Simulation summary

Task: estimate the r2SCAN + defect scattering theory result for interstitial aluminum in Cu3Al (Pmmn) (with the a axis shorter than b) (remark: not checked against measurements; may not be converged with the cell's size; a host atom left its site as it relaxed; may depend on the cell's size; another form has nearly the same energy).
Answer: isotropic average of the dilute-limit defect resistivity per at.% 8.69 μΩ cm per at.%, specific residual resistivity along the a axis (dilute limit) 6.45 μΩ cm per at.%, dρ_0,b/dc (c → 0) 11.2 μΩ cm per at.% and Δρ0,c per at.% in the dilute limit 8.42 μΩ cm per at.%

Task: estimate the ωB97M-V//ωB97X-D3(BJ) result for gaseous InMe(OAc) (name: (acetato)(methyl)indium).
Answer: In 5s AO contribution to the ionized MO (vertical ionization) 33 %, In 5p AO contribution to the ionized MO (vertical ionization) 31 %, C 2p AO contribution to the ionized MO (vertical ionization) 19 %, O 2p AO contribution to the ionized MO (vertical ionization) 7 %, proportion of the orbital vacated on vertical ionisation lying outside the occupied shells of the free atoms 6 % and hole-orbital RMS radius (vertical ionisation) 2.0 Å

Q: What does ωB97M-V/SMD//B3LYP-D4 give for H2F3⁻-mediated Si–O bond scission in the SiO2 model cluster Si(OH)3-OSiH3 in water (3 further explicit waters, etchant at 1 mol/L, associative path) (remark: this method missed its lab check; in ωB97M-V/SMD it lies below a neighboring minimum, so is no barrier from that side)?
A: The ΔG‡ of TS4 (Si–O bond scission) measured from the separated reactants at 25 °C is 33.2 kJ mol⁻¹.

Task: estimate the ωB97M-V/SMD//B3LYP-D4 result for the fifth transition state in the aqueous cleavage of the Si-N bond of Si(NH2)3-N(SiH3)2 (a cluster model of silicon nitride) by HF with H3O⁺ (3 further explicit waters, etchant at 1 mol/L, its parts already together, associative path; at this point: 2 H transfers).
Answer: Wiberg bond index (WBI) for the Si-N bond to the departing group 0.46, IAO atomic charge at the Si centre 1.76 e and IAO atomic charge on the departing N atom -1.09 e

Q: What does RPBE ΔSCF on r2SCAN+rVV10 geometries give for a surface Si atom (bonded to 4 Ni, and to S of the adsorbate; level with the adsorbate-free surface's top heavy atom) beside reacted MeSH (split into CH3S (on Si) and H (on Si)) on clean NiSi(010) (Pnma setting, b the shortest axis) (coverage 0.89 per nm²) (remark: its lab check passed, but had no case like this; the thin slab distorts; the surface is metastable, as it has a lower form; other products may be lower)?
A: The Si 2p3/2 BE (vs. EF, one-point calibration to experiment) is 99.54 eV and the ΔBE(Si 2p3/2) vs. the substrate peak is -0.14 eV.

Q: What does DFT-HSE06 give for fluorine incorporated in place of oxygen in an amorphous oxide of In, Ga and Zn in the atomic ratio 4:2:3 (at an O site originally bonded to Ga at 1.89 Å, Ga at 1.92 Å, In at 2.29 Å, In at 2.30 Å) (remark: a learned potential made the glass; not checked against measurements; one site in one model)?
A: The E_CBM - E(1-/1+) is -1.06 eV.

Q: What does r2SCAN+rVV10 give for tetragonal P42/nmc HfO2 with Ga and Nb substituting 12.5% and 12.5% of the cations, respectively (stress-free, one quasi-random Hf24Ga4Nb4O64 cell) (remark: the tetragonal cell is distorted, and is tetragonal only on average; the cell is held, and may deform if free)?
A: The effective IR-active phonon frequency is 205 cm-1.

Q: What does DFT-r2SCAN give for the bcc W(110) / FeB-type TiSi(010) junction (listed from the bottom up, matched at 9:2 surface cells, strained by up to 2.5%, each crystal's close-packed rows turned from the last one's by 4°) (remark: this method missed its lab check; an idealized interface; it has moments that may be an artifact)?
A: The interfacial work of adhesion, TiSi overlayer on W is 4.07 J m⁻².

Task: estimate the BEEF-vdW on rev-vdW-DF2 geometries result for an ordered monolayer of the silanetriol C18H40O3Si (O-H* + R-Si(OH)3 → O-Si(OH)2R* + H2O, R = octadecyl) on OH/NH-terminated β-Si3N4(0001) (6.0 and 6.0 nm⁻², respectively) (4 molecules per nm², 2 per cell) (remark: this kind of calculation missed its lab check; such changes were mostly too negative; the silanes aren't cross-linked).
Answer: coating-induced work function change Δφ from the vacuum level shift under flat-band conditions -1.39 eV

Q: What does HSE06 (partly with r2SCAN force constants) + T-matrix and Boltzmann transport give for tin replacing aluminum in zinc-blende AlP (F-43m) (charge +1, no free-carrier scattering, 1e20 defects/cm³) (remark: the same calculation in r2SCAN missed its lab check on dopants that give free carriers; the defect's scattering is probably a little low)?
A: The reduction in lattice thermal conductivity at 300 K is 56 % and the 300 K thermal resistivity rise due to defects is 12 m K/kW.

Q: What does r2SCAN+rVV10//rev-vdW-DF2 give for the reaction MoCp(CO)2(NO)* → Mo(CO)2(NO)* + (Cp)* on Mo(110) precovered with 1.1 (Cp) per nm² (1.75 nm² cell) (remark: the same calculation in rev-vdW-DF2 missed its lab check on clean surfaces' barriers; it may split as it lands; DFT didn't follow the whole path)?
A: The reaction barrier measured from the adsorbed reactant is 2.80 eV.

Task: estimate the harmonic transition-state theory on RPBE//rev-vdW-DF2 result for the decomposition of adsorbed MoCl5 to adsorbed MoCl4 and adsorbed Cl on the silicon-terminated (10-11) face of hexagonal MoSi2 (remark: the surface itself rearranges; it probably has a faster way to split).
Answer: log₁₀ of the forward rate constant kf (s⁻¹) at 200 °C 10.9, log₁₀ of the forward rate constant kf (s⁻¹) at 300 °C 11.3, log₁₀ of the forward rate constant kf (s⁻¹) at 400 °C 11.6, 300 °C reverse rate constant per site at unit coverages, log10(k/s⁻¹) 4.6 and reactive sticking coefficient at 300 °C (log10) 0.0